Simulation summary

* Al7Te10 (R32): r2SCAN+rVV10 shear modulus G 17 GPa, Young's modulus 41 GPa
* Ag3TaTe4 (P-43m): r²SCAN shear modulus G 10 GPa, Young's modulus 26 GPa
* Fe₃Ni (P4/mmm, no. 123): r²SCAN shear modulus G 82 GPa, Young's modulus 214 GPa
* MnO (I-4m2, no. 119): r²SCAN shear modulus G 25 GPa, Young's modulus 71 GPa [experimental value: MnO (cubic, Fm-3m): Young's modulus 173 GPa (polycrystal, 293 K, isotropic average from single-crystal data); MnO (rock salt, Fm-3m): shear modulus 68.49 GPa (296 K, Hill average of single-crystal constants, pulse ultrasonics)]